compound	symmetry	case	method	mean radial displacement of the defect's first coordination shell (positive outward) [angstrom]	largest host-atom relaxation distance [angstrom]
Ni3Ag3TeO8	#12	neutral antisite nickel on the silver sublattice (NiAg) (site 1 of 2), 30-atom cell	r2SCAN	-0.355	0.355